Calculated properties

trigonal NY3 in #156 by r2SCAN (remark: the magnetic order is undecided) => magnetic moment 0.0 μB per atom
triclinic CuSe2 (copper diselenide) in #1 by r²SCAN+rVV10 => magnetic moment 0.0 μB per atom
triclinic IrMoO5 in #2 by r²SCAN+rVV10 (remark: the magnetic order is undecided) => magnetic moment 0.0 μB per atom
monoclinic ordered SrMg1.5Hg0.5Bi2 in #12 by r²SCAN+rVV10 => magnetic moment 0.0 μB per atom
monoclinic CIn4 in #11 by r2SCAN => magnetic moment 0.0 μB per atom
trigonal C2MnO6Sr in #149 by r²SCAN+U => magnetic moment 0.0 μB per atom
orthorhombic AlGe in #51 by r2SCAN => magnetic moment 0.0 μB per atom
rhombohedral Mn3PtSi4 in #146 by r2SCAN (remark: the magnetic order is undecided) => magnetic moment 0.8 μB per atom
Ca2CoFe2N3 in Cc by r2SCAN (remark: the magnetic order is undecided) => magnetic moment 0.2 μB per atom
triclinic H2Ni16O17 in #2 by r²SCAN+U+rVV10 => magnetic moment 0.0 μB per atom
monoclinic SiTa in #13 by r2SCAN => magnetic moment 0.0 μB per atom
tetragonal Fe5O8 in #96 by HSE06 (remark: the magnetic order is undecided) => magnetic moment 0.3 μB per atom